Simulation summary

Within HSE06 hybrid DFT, the Hᵢ–Ti_{Si} complex in beta-Si₃N₄ (net spin 1 μB at charge 0 and 0 μB at charge -1, in a metastable form at charge -1) (remark: a lower electronic state was found) is found to have a configuration coordinate displacement ΔQ for the 0/-1 transition of 1.97 amu^½ Å and a largest atom displacement on changing charge state, 0/-1 of 0.19 Å.

Within HISS, the Oᵢ–Zr_{Si} complex in α-quartz SiO₂ (net spin 1 μB at charge -1 and 0 μB at charge -2, in a metastable form at charge -2) is found to have a configuration coordinate displacement ΔQ for the -1/-2 transition of 12.39 amu^½ Å and a largest atom displacement on changing charge state, -1/-2 of 2.14 Å.

Within HSE06 hybrid DFT, Fe on Hf's site in HfZrO4 (space group Pc) (net spin 4 μB at charge +2 and 5 μB at charge +1, in a metastable form at charge +1) (remark: the same atoms are lower as another defect) is found to have a configuration coordinate displacement ΔQ for the +2/+1 transition of 2.86 amu^½ Å and a largest atom displacement on changing charge state, +2/+1 of 0.25 Å.

Within HISS, a C_{O} center in ferroelectric orthorhombic HfO₂ (on the O site with 4 Hf neighbours at a mean 2.18 Å, net spin 0 μB at charge +4 and 1 μB at charge +3, in a metastable form at charge +3) (remark: it has rearranged away from the named sites) is found to have a configuration coordinate displacement ΔQ for the +4/+3 transition of 5.75 amu^½ Å and a largest atom displacement on changing charge state, +4/+3 of 0.30 Å.

A Re_{Ti} center in rutile TiO₂ (space group P4₂/mnm, tetragonal) (net spin 1 μB at charge +2 and 2 μB at charge +1, in a metastable form at charge +1) was studied in DD-r2SCAN (remark: depends on the cell's size), where its configuration coordinate displacement ΔQ for the +2/+1 transition equals 1.73 amu^½ Å and its largest atom displacement on changing charge state, +2/+1 equals 0.09 Å.

The Hᵢ–S_{As} complex in zinc-blende GaAs (net spin 0 μB at charge +2 and 1 μB at charge +1, in a metastable form at charge +2) was studied in r2SCAN meta-GGA (remark: one charge is never the lowest (negative U); the pair isn't bound at some charges), where its configuration coordinate displacement ΔQ for the +2/+1 transition equals 3.46 amu^½ Å and its largest atom displacement on changing charge state, +2/+1 equals 0.34 Å.

The S_{Si}–In_{Si} complex in Si-I (net spin 0 μB at charge +1 and 1 μB at charge 0) was studied in DD-r2SCAN, where its configuration coordinate displacement ΔQ for the +1/0 transition equals 1.18 amu^½ Å and its largest atom displacement on changing charge state, +1/0 equals 0.08 Å.

Within HISS, Al on Ga's site next to a vacancy of O in beta-Ga2O3 (space group C2/m) (on the O site with 3 Ga neighbours at a mean 1.91 Å and the Ga site with 6 O neighbours at a mean 2.00 Å, net spin 1 μB at charge +1 and 0 μB at charge 0, in a metastable form at charge 0) (remark: one charge is never the lowest (negative U); the pair isn't bound at some charges) is found to have a configuration coordinate displacement ΔQ for the +1/0 transition of 6.57 amu^½ Å and a largest atom displacement on changing charge state, +1/0 of 0.70 Å.

Within HSE06 hybrid DFT, the V_{Ga}–W_{In} complex in InGaZnO₄ (space group P2/m, monoclinic) (with its cations ordered, on the In site with 6 O neighbours at a mean 2.19 Å, net spin 1 μB at charge +1 and 0 μB at charge 0, in a metastable form at charge +1) (remark: the same atoms are lower as another defect) is found to have a configuration coordinate displacement ΔQ for the +1/0 transition of 3.45 amu^½ Å and a largest atom displacement on changing charge state, +1/0 of 0.19 Å.

Within HSE06 hybrid DFT, the Sc_{Si}–P_{C} complex in 4H-SiC (space group P6₃mc, hexagonal) (on the quasi-cubic site of C and the quasi-cubic site of Si, net spin 1 μB at charge +1 and 0 μB at charge 0) is found to have a configuration coordinate displacement ΔQ for the +1/0 transition of 0.94 amu^½ Å and a largest atom displacement on changing charge state, +1/0 of 0.11 Å.

Within HISS, a Ga_{Sn} center in tetragonal rutile SnO₂ (net spin 2 μB at charge +1 and 1 μB at charge 0, in a metastable form at charge 0) is found to have a configuration coordinate displacement ΔQ for the +1/0 transition of 3.58 amu^½ Å and a largest atom displacement on changing charge state, +1/0 of 0.20 Å.

The Hᵢ–S_{C} complex in C (space group Fd3̄m, cubic) (net spin 1 μB at charge 0 and 0 μB at charge -1) was studied in DD-r2SCAN, where its configuration coordinate displacement ΔQ for the 0/-1 transition equals 0.74 amu^½ Å and its largest atom displacement on changing charge state, 0/-1 equals 0.10 Å.

Within DD-r2SCAN, a Pd_{Al} center in wurtzite AlN (net spin 2 μB at charge -1 and 1 μB at charge -2) is found to have a configuration coordinate displacement ΔQ for the -1/-2 transition of 1.47 amu^½ Å and a largest atom displacement on changing charge state, -1/-2 of 0.11 Å.

The V_{Zn}–Cu_{Zn} complex in wurtzite ZnO (net spin 3 μB at charge 0 and 2 μB at charge -1) was studied in HSE06 hybrid DFT, where its configuration coordinate displacement ΔQ for the 0/-1 transition equals 2.58 amu^½ Å and its largest atom displacement on changing charge state, 0/-1 equals 0.16 Å.